Calculated properties

r²SCAN predicts that BaNiN3 (C2/m) has a bulk modulus B of 37 GPa.
r2SCAN+U shifted to the HSE06 gap gives SrLaNiTaO6 (F-43m) a direct absorption onset at α = 10 μm⁻¹ of 5.68 eV, an α_dir(589 nm) of 0.00 per μm and an ideal solar cell efficiency η (thickness L = 0.5 μm, direct absorption) of 0.0 %.
r²SCAN predicts that Mg2Ru2Sn (P4/mbm) has a magnetic polarization J of 0.078 T and a DOS spin polarization at EF of -59 %.
r2SCAN+rVV10 predicts that BaAuSe2 (P4mm) has a Fermi-level DOS projected onto Ba 5d orbitals (per eV per Ba atom) of 0.023, a Fermi-level DOS projected onto Au 5d orbitals (per eV per Au atom) of 0.12 and a Fermi-level DOS projected onto Se 4p orbitals (per eV per Se atom) of 0.25.
r²SCAN predicts that potassium tetrafluoridobromate(III) (KBrF4) (I4/mcm) has a ratio of bulk to shear moduli (K/G) of 2.80, a longitudinal acoustic velocity of 3.43 km/s, a transverse acoustic velocity of 1.69 km/s, an average sound speed v_avg of 1.89 km/s, a Debye temp. of 217 K and a minimum lattice thermal conductivity κ_min of 0.56 W m-1 K-1.
r²SCAN predicts that Sr2Ru2Si2C (C2/m) has a mean interband ε″ (800–2500 nm) of 15.
r²SCAN gives Ta3Al3C (Fd-3m) a tantalum electric field gradient (Vzz) of -34.3 ×10²¹ V/m², a quadrupole asymmetry parameter for tantalum of 0.04, a magnitude of CQ(Ta) of 2628 MHz, a highest Ta NQR frequency of 563 MHz, a carbon electric field gradient (Vzz) of -0.23 ×10²¹ V/m² and a quadrupole asymmetry parameter for carbon of 0.00.
r²SCAN predicts that BaAgZn3 (Fmm2) has a Fermi-level DOS projected onto Ba 5d orbitals (per eV per Ba atom) of 0.99, a Fermi-level DOS projected onto Ag 4d orbitals (per eV per Ag atom) of 0.032 and a Fermi-level DOS projected onto Zn 3d orbitals (per eV per Zn atom) of 0.005.
r²SCAN gives Co3Si (Pnma) an average atomic basin volume of cobalt from Bader analysis of 10.6 Å^3 and an average atomic basin volume of silicon from Bader analysis of 10.4 Å^3.
r²SCAN predicts that Mn2TiS4 (Cm) has a shear elastic modulus of 32.3 GPa, a Young's modulus of 81.9 GPa, a ν of 0.27, a D_calc of 3.71 g/cm³, an inverse volume compressibility of 58.9 GPa and a universal anisotropy factor AU of 0.23.
r2SCAN+U+rVV10 shifted to the HSE06 gap gives Bi2MnBr8 (C2/m) a refractive index at 589 nm at 15° to the c axis of 2.34, a refractive index for 589 nm light polarised at an angle of 13° to the a-axis of 2.42 and an index of refraction along b at a wavelength of 589 nm of 2.56.
r²SCAN predicts that V11Ir (Immm) has a CIE L* of 80, a CIELAB a* of 0.00, a yellowness (b*) of 3 and a metric chroma C*ab of 3.
r²SCAN predicts that Rb6ThF12 (R-3) has a net spin moment μS from a spin-orbit calculation of 2.00 μB per formula unit.
r²SCAN gives CuAuGa (I4mm) a copper electric field gradient (Vzz) of -2.09 ×10²¹ V/m², a quadrupole asymmetry parameter for copper of 0.00, a magnitude of CQ(Cu) of 11.1 MHz, a highest Cu NQR frequency of 5.56 MHz, a gallium electric field gradient (Vzz) of -4.91 ×10²¹ V/m² and a quadrupole asymmetry parameter for gallium of 0.00.
r²SCAN gives TaAuAl (P4/nmm) a ρλ along the worst axis of 31.3 ×10⁻¹⁶ Ω m².
r2SCAN+U predicts that Fe6OF11 (Cm) has an average atomic basin volume of iron from Bader analysis of 9.4 Å^3, an average atomic basin volume of oxygen from Bader analysis of 14.4 Å^3 and an average atomic basin volume of fluorine from Bader analysis of 13.2 Å^3.